| Compound | Theory | Remark | Result |
|---|---|---|---|
| amorphous Al44Hf24Si21Y11 oxynitride with 16% N | r²SCAN with HSE06's shift | a learned potential made the glass | calculated Tauc band gap 4.60 eV; n(633 nm) 1.882 |
| amorphous Si73Al27 oxynitride with 35% N | r²SCAN with HSE06's shift | a learned potential made the glass | calculated Tauc band gap 5.27 eV; n(633 nm) 1.735 |
| melt-quenched amorphous Ta₀.₇₁Al₀.₁₇Y₀.₁₂O₂.₂₁ | r²SCAN+rVV10 | a learned potential made the glass | density 6.714 g cm⁻³; modulus of elasticity in tension 89.1 GPa; mean coordination of the cations 5.47; bond length averaged over all bonds 1.983 Å; formation energy relative to the pure elements -3.14 eV atom⁻¹ |
| melt-quenched amorphous Sn₀.₈In₀.₂Ox | r²SCAN with HSE06's shift | a learned potential made the glass | calculated Tauc band gap 2.13 eV; n(633 nm) 2.091 |